First-principles data

At the r²SCAN+D3(BJ) level, a 2D slab of vanadium(IV) selenide (space group P-6m2) (1 layer) shows an avg. NN distance rNN of 2.490 Å, a thickness t measured between outermost atomic centres of 3.167 Å and an a-axis length of 3.330 Å.